At the r2SCAN level, Hg8Sb3O4F15 (space group No. 2) shows a cell volume per atom of 19.1 Å³ per atom.

At the HSE06 level, LuBeF5 (space group No. 85) shows a calculated direct band gap of 9.82 eV.